First-principles data

## cubic CaLaZn2 [Fm-3m, #225]
r²SCAN results
absorptive part of the interband relative permittivity at 3 eV: 4.4
absorptive part of the interband relative permittivity at 5 eV: 4.3

## Y2ScGa6 [P6/mmm]
r²SCAN results
product of resistivity and electron mean free path along the least favourable axis: 18.6 ×10⁻¹⁶ Ω m²

## monoclinic Y6BiSb3Se2 [C2/m, #12]
r2SCAN+rVV10 results
Y 4d contribution to N(EF) in states per eV per Y atom: 0.49
Bi 6s contribution to N(EF) in states per eV per Bi atom: 0.003
Bi 6p contribution to N(EF) in states per eV per Bi atom: 0.11
Sb 5s contribution to N(EF) in states per eV per Sb atom: 0.003
Sb 5p contribution to N(EF) in states per eV per Sb atom: 0.088
Se 4p contribution to N(EF) in states per eV per Se atom: 0.054

## orthorhombic Cs2FeSe2 [Ibam, #72]
r2SCAN+rVV10 results
magnetic moment: 0.8 μB per atom

## tetragonal ordered BaIn0.5Al3.5 [P-4m2, #115]
r²SCAN results
Ba 5d contribution to N(EF) in states per eV per Ba atom: 0.19
In 5s contribution to N(EF) in states per eV per In atom: 0.068
In 5p contribution to N(EF) in states per eV per In atom: 0.14
Al 3p contribution to N(EF) in states per eV per Al atom: 0.18

## Ni2Pt9Zn [P4/mmm]
r²SCAN results
V/N: 14 Å^3/atom

## tetragonal ScZnGa2 [P4/mmm, #123]
r²SCAN results
V/N: 16 Å^3/atom

## ScZrCS [P63mc]
r²SCAN results
absorptive part of the interband relative permittivity at 3 eV: 9.1
absorptive part of the interband relative permittivity at 5 eV: 8.1

## La2Ru2Si2C [C2/m]
r²SCAN results
elastic stiffness C11: 229 GPa
elastic stiffness C12: 73.7 GPa
elastic stiffness C13: 44.4 GPa
elastic stiffness C22: 205 GPa
elastic stiffness C23: 85.3 GPa
elastic stiffness C33: 150 GPa

## rhombohedral Li2MgPd2In2 [R-3m, #166]
r²SCAN results
minimum Li–Li interatomic distance: 2.71 Å
Li–Pd nearest-neighbor distance: 2.74 Å
Pd–In nearest-neighbor distance: 2.75 Å
Mg–Pd nearest-neighbor distance: 2.79 Å

## Na2MnTe3 [C2/m]
r2SCAN+rVV10 results
calculated band gap in the presence of spin-orbit coupling: 0.00 eV

## monoclinic AgCd2InS4 [Cm, #8]
r2SCAN+rVV10 shifted to the HSE06 gap results
refractive index along the b axis at 589 nm: 2.41
refractive index at 589 nm nearly parallel to a*: 2.49
refractive index at 7° from [001] at a wavelength of 589 nm: 2.61

## orthorhombic Cu4Au3Ga [Immm, #71]
r²SCAN results
product of resistivity and electron mean free path along the least favourable axis: 16.4 ×10⁻¹⁶ Ω m²

## Ti2Co3Zn2 [R-3m]
r²SCAN results
G: 44.5 GPa
elastic modulus (E): 119 GPa
Poisson's ratio ν: 0.34
density ρ: 7.20 g/cm³
bulk modulus of elasticity: 125 GPa
universal anisotropy index A^U: 2.9

## rhombohedral AgIn(SO4)2 [R-3, #148]
r²SCAN results
formation enthalpy: -1.4 eV per atom

## hexagonal La2Mg6Ga3 [P-62m, #189]
r²SCAN results
n(Ga 4p) per atom summed over filled states: 3.2
normalized first moment of the occupied Ga 4p projected density of states about EF: -1.59 eV

## monoclinic Y4GeBiTe2 [P2/m, #10]
r2SCAN+rVV10 results
reflectance dip wavelength: 440 nm
minimum reflectance of the dip: 32 %

## trigonal CsPm(SeO4)2 [P-3, #147]
r²SCAN results
energy offset between the first and second valence bands: 0.00 eV

## monoclinic KTlCoCl4 [P21/m, #11]
r2SCAN+U+rVV10 results
electron effective mass in a direction tilted 14 degrees from the c axis: 19 m₀
electron effective mass me* along the b direction: 49 m₀

## monoclinic C3H5ClN2O [P21/c, #14]
r2SCAN+rVV10 results
electron density-of-states effective mass: 2.3 m₀
conduction-band effective DOS at room temperature: 8.8e+19 cm^-3
energy separation to the next conduction band: 0.07 eV
effective mass of holes: 4.7 m₀
valence band DOS mass: 7.0 m₀
300 K effective density of valence-band states NV: 4.7e+20 cm^-3

## tetragonal Ba2CaAg3Bi4 [P-4m2, #115]
r2SCAN+rVV10 results
lightness (L*): 71
CIELAB a*: -1
CIELAB yellow-blue coordinate b*: -4
C*: 5

## trigonal Rb3Mg2CdCl9 [P-3m1, #164]
HSE results
calculated Eg: 4.8 eV

## Pt4AlSi3 [Pm]
r²SCAN results
elastic stiffness C11: 295 GPa
elastic stiffness C12: 148 GPa
elastic stiffness C13: 116 GPa
elastic stiffness C22: 252 GPa
elastic stiffness C23: 158 GPa
elastic stiffness C33: 300 GPa

## monoclinic LiSrRu2O8 [C2/m, #12]
r²SCAN results
V/N: 15 Å^3/atom

## monoclinic AgPtF6 [C2/m, #12]
r2SCAN shifted to the HSE06 gap results
index of refraction for c-polarized light (589 nm): 0.50
refractive index along the b axis at 589 nm: 0.73
refractive index along a* (λ = 589 nm): 1.45

## triclinic Rb3Ag2HP4O14 [P-1, #2]
r²SCAN results
V/N: 15 Å^3/atom

## RbSiAsS4 [P21/m]
r2SCAN+rVV10 results
V/N: 26 Å^3/atom

## hexagonal Zr2Co12Si7 [P-6, #174]
r²SCAN results
remark: metallic, and in good metals electrons carry most of the heat
K/G: 2.10
longitudinal elastic wave velocity (vl): 6.83 km s⁻¹
transverse acoustic velocity: 3.69 km s⁻¹
Debye velocity: 4.12 km s⁻¹
Debye temperature (ΘD): 537 K
minimal lattice thermal conductivity (k_min): 1.5 W/(m K)

## rhombohedral CaMgAg4Ga2 [R-3m, #166]
r²SCAN results
Ca 3d contribution to N(EF) in states per eV per Ca atom: 0.41
Ag 4d contribution to N(EF) in states per eV per Ag atom: 0.050
Ga 4s contribution to N(EF) in states per eV per Ga atom: 0.058
Ga 4p contribution to N(EF) in states per eV per Ga atom: 0.62

## monoclinic CuIrAsO6 [C2/c, #15]
r2SCAN+U results
Weiss temperature θW: -47 K

## Y5Au2Sn [I4/mcm]
r²SCAN results
n(Y 4d) per atom summed over filled states: 2.1
normalized first moment of the occupied Y 4d projected density of states about EF: -1.70 eV
n(Au 5d) per atom summed over filled states: 9.5
normalized first moment of the occupied Au 5d projected density of states about EF: -5.16 eV
n(Sn 5s) per atom summed over filled states: 1.4
normalized first moment of the occupied Sn 5s projected density of states about EF: -7.45 eV

## orthorhombic SrBi2S4 [Pnma, #62]
r2SCAN+rVV10 results
mean Bader effective charge QB of Sr: 1.55 e
mean Bader effective charge QB of Bi: 1.40 e
mean Bader effective charge QB of S: -1.09 e